{"compound": "Tl₅AtCl₄", "space_group": "C2/m, no. 12", "method": "r2SCAN+rVV10", "average electron effective mass [m0]": 0.33}
{"compound": "CsPaO3", "space_group": "Pm-3m", "method": "DFT-r2SCAN", "average electron effective mass [m0]": 21.00}
{"compound": "In₂RbCsCl₈", "space_group": "I4̄, no. 82", "method": "r2SCAN+rVV10", "average electron effective mass [m0]": 0.66}
{"compound": "C₁₈H₁₆O₆", "space_group": "P1̄, no. 2", "method": "r2SCAN+rVV10", "average electron effective mass [m0]": 4.60}
{"compound": "superhydrous phase B (Mg₁₀Si₃O₁₈H₄)", "space_group": "Pnnm, no. 58", "method": "DFT-r2SCAN", "average electron effective mass [m0]": 0.41}
{"compound": "Hg₃TeS₂F₆", "space_group": "P3̄m1, no. 164", "method": "r2SCAN+rVV10", "average electron effective mass [m0]": 1.60}
{"compound": "La₂SrS₂F₄", "space_group": "I4/mmm, no. 139", "method": "DFT-r2SCAN", "average electron effective mass [m0]": 0.62}
{"compound": "Fe₂MgO₄", "space_group": "Cmcm, no. 63", "method": "r2SCAN+U", "average electron effective mass [m0]": 2.80}
{"compound": "Sr2MnHfO6", "space_group": "Fm-3m", "method": "r2SCAN+U", "average electron effective mass [m0]": 0.67}
{"compound": "PbGeTe₂", "space_group": "R3̄m, no. 166", "method": "r2SCAN+rVV10", "average electron effective mass [m0]": 0.11}
{"compound": "BaDy2PdO5", "space_group": "P4/mbm", "method": "DFT-r2SCAN", "average electron effective mass [m0]": 3.30}
{"compound": "BeP₂", "space_group": "C2/c, no. 15", "method": "DFT-r2SCAN", "average electron effective mass [m0]": 0.47}
{"compound": "DyNd₂Na₃Se₆", "space_group": "C2/m, no. 12", "method": "r2SCAN+rVV10", "average electron effective mass [m0]": 0.49}
{"compound": "FeNaI₄", "space_group": "I4̄, no. 82", "method": "r2SCAN+U+rVV10", "average electron effective mass [m0]": 32.00}
{"compound": "TbAlTeO6", "space_group": "P312", "method": "DFT-r2SCAN", "average electron effective mass [m0]": 0.56}
{"compound": "Mn₂SiP₄O₁₄", "space_group": "C2/c, no. 15", "method": "r2SCAN+U", "average electron effective mass [m0]": 0.52}
{"compound": "TcBaO₄I", "space_group": "C2/m, no. 12", "method": "r2SCAN+rVV10", "average electron effective mass [m0]": 6.70}
{"compound": "Rb2NaCrF6", "space_group": "Fm-3m", "method": "r2SCAN+U", "average electron effective mass [m0]": 3.60}
{"compound": "AgCm₂Cl₈", "space_group": "C2/m, no. 12", "method": "r2SCAN+rVV10", "average electron effective mass [m0]": 6.60}
{"compound": "C₈H₉FN₆O", "space_group": "P1̄, no. 2", "method": "r2SCAN+rVV10", "average electron effective mass [m0]": 3.70}
{"compound": "TiRbCsS₃", "space_group": "C2/m, no. 12", "method": "r2SCAN+rVV10", "average electron effective mass [m0]": 4.50}
{"compound": "RbPbVCl6", "space_group": "P312", "method": "r2SCAN+U+rVV10", "average electron effective mass [m0]": 10.00}
{"compound": "UMg₂Li₃Se₆", "space_group": "C2/m, no. 12", "method": "DFT-r2SCAN", "average electron effective mass [m0]": 6.00}
{"compound": "Pd₃Cu₂O₈", "space_group": "C2/m, no. 12", "method": "DFT-r2SCAN", "average electron effective mass [m0]": 2.80}
{"compound": "TlKCs₂F₆", "space_group": "C2/m, no. 12", "method": "DFT-r2SCAN", "average electron effective mass [m0]": 0.89}
{"compound": "HfAg₂CsF₈", "space_group": "C2/m, no. 12", "method": "DFT-r2SCAN", "average electron effective mass [m0]": 15.00}
{"compound": "Zn₄Eu₈Ba₅O₂₁", "space_group": "I4/m, no. 87", "method": "DFT-r2SCAN", "average electron effective mass [m0]": 22.00}
{"compound": "ZnMnP2O7", "space_group": "P-1", "method": "r2SCAN+U", "average electron effective mass [m0]": 0.47}
{"compound": "Ba₂SiTe₄", "space_group": "P2₁/m, no. 11", "method": "r2SCAN+rVV10", "average electron effective mass [m0]": 0.74}
{"compound": "TiY₃Li₃S₈", "space_group": "R3̄m, no. 166", "method": "DFT-r2SCAN", "average electron effective mass [m0]": 1.70}
{"compound": "ZrCdTlF₇", "space_group": "Cmcm, no. 63", "method": "DFT-r2SCAN", "average electron effective mass [m0]": 1.00}
{"compound": "BaNdCuO₅B", "space_group": "P4bm, no. 100", "method": "DFT-r2SCAN", "average electron effective mass [m0]": 1.00}